DFT results

amorphous oxide of In and Zn in the atomic ratio 2:1, In atom (bonded to 6 O; 2.95 Å from the defect) at interstitial H (charge -1; as a hydroxyl; nearest metals Zn at 2.4 Å, Zn at 2.5 Å, Zn at 2.5 Å, Zn at 2.6 Å and In at 3.0 Å) by HSE06 on r2SCAN geometries (remark: such values missed their lab check, which had only other elements; a learned potential made the glass; it may ionize in a larger cell; metals trap two of the electrons, and in HSE06 such forms are almost never as stable as charge +1) => ¹¹⁵In quadrupole coupling C_Q (eQV_zz/h) -273 MHz
amorphous mixed oxide of indium, gallium and zinc in the atomic proportions 3:1:1, In atom (with a share of the trapped electrons; neighbours O at 2.12, 2.13, 2.27 and 2.38 Å; nearest metal Ga at 2.76 Å; 1.62 Å from the defect) at an O vacancy (charge 0; the missing O was bonded to 2 In and 1 Ga; nearest metals In at 1.6 Å, Ga at 1.7 Å, In at 2.2 Å, In at 3.1 Å and Zn at 3.5 Å) by r²SCAN (remark: such values missed their lab check, which had only other elements; a learned potential made the glass; the sign means little, as η is near 1) => ¹¹⁵In quadrupole coupling C_Q (eQV_zz/h) 307 MHz, electric-field-gradient (EFG) asymmetry η 0.94
amorphous mixed oxide of indium, gallium and zinc in the atomic proportions 3:2:1, In atom (with a share of the trapped electrons; neighbours O at 2.11, 2.12 and 2.17 Å; nearest metal In at 2.90 Å; 3.02 Å from the defect) at interstitial H (charge -1; as a hydroxyl; nearest metals Ga at 2.4 Å, In at 2.5 Å, In at 2.8 Å, In at 3.0 Å and In at 3.6 Å) by HSE06 on r2SCAN geometries (remark: such values missed their lab check, which had only other elements; a learned potential made the glass; it may ionize in a larger cell; metals trap two of the electrons, and in HSE06 such forms are almost never as stable as charge +1) => ¹¹⁵In quadrupole coupling C_Q (eQV_zz/h) 140 MHz, electric-field-gradient (EFG) asymmetry η 0.64
amorphous oxide of In and Ga in the atomic ratio 2:1, In atom (neighbours O at 2.16, 2.19, 2.24, 2.24 and 2.29 Å; H at 1.89 Å; nearest metal In at 3.29 Å; 1.89 Å from the defect) at an O vacancy holding one H (charge +1; as H on metal; the missing O was bonded to 4 In; nearest metals In at 2.0 Å, In at 2.2 Å, In at 2.3 Å, In at 2.6 Å and In at 3.6 Å) by LAK on r2SCAN geometries (remark: such values missed their lab check, which had only other elements; a learned potential made the glass) => ¹¹⁵In quadrupole coupling C_Q (eQV_zz/h) 80 MHz, electric-field-gradient (EFG) asymmetry η 0.33
amorphous In-Zn oxide (In:Zn = 5:1), In atom (bonded to 5 O at 2.09 to 2.20 Å), defect-free, quenched sample 3 by r²SCAN (remark: such values missed their lab check, which had only other elements; a learned potential made the glass) => ¹¹⁵In quadrupole coupling C_Q (eQV_zz/h) 196 MHz, electric-field-gradient (EFG) asymmetry η 0.65
amorphous mixed oxide of indium, gallium and zinc in the atomic proportions 10:1:1, In atom (bonded to 5 O; 3.47 Å from the defect) at an O vacancy (charge +2; the missing O was bonded to 2 In and 1 Zn; nearest metals Zn at 1.7 Å, In at 2.5 Å, In at 2.6 Å, In at 3.4 Å and In at 3.5 Å) by LAK on r2SCAN geometries (remark: such values missed their lab check, which had only other elements; a learned potential made the glass; the sign means little, as η is near 1) => ¹¹⁵In quadrupole coupling C_Q (eQV_zz/h) 101 MHz
amorphous oxide of In and Ga in the atomic ratio 3:1, In atom (bonded to 5 O; to 6 O without the defect; 3.32 Å from the defect) at interstitial H (charge -1; as a hydroxyl; nearest metals Ga at 2.3 Å, In at 2.6 Å, In at 2.8 Å, Ga at 3.0 Å and In at 3.3 Å) by r²SCAN (remark: such values missed their lab check, which had only other elements; a learned potential made the glass; the structure isn't a minimum in HSE06; it may ionize in a larger cell; metals trap two of the electrons, and in HSE06 such forms are almost never as stable as charge +1; includes a lasting rearrangement of the glass) => ¹¹⁵In quadrupole coupling C_Q (eQV_zz/h) 297 MHz, electric-field-gradient (EFG) asymmetry η 0.37